DFT results

Calculations on the SnSSe/HfSe<sub>2</sub> heterobilayer, SnSSe top layer (Se-Sn-S from below) offset by 1/6 of the cell's long diagonal from AbC CaB stacking (sites lettered from the bottom, anions in capitals, strained to a common lattice, AbC AbC is at 1/3) with r²SCAN+rVV10 (remark: not checked against measurements) yield an energy relative to AbC AbC stacking of 48.54 meV per unit cell, an interlayer spacing between the facing atomic planes of 3.517 Å and an electrostatic potential step (vacuum above minus below) of -253.3 mV.